DFT results

Within harmonic transition-state theory on RPBE//rev-vdW-DF2, the elementary step Mo((CH3)3CN)(ads) → Mo(ads) + (CH3)3CN(ads) on the Mo(110) surface (remark: the saddle has no imaginary mode on a rigid slab; the barrier may be far too high, as the path may not begin at the reactant's lowest pose) is found to have a lg(k_rev/s⁻¹) at 300 °C, site-normalised, unit coverages of 4.8.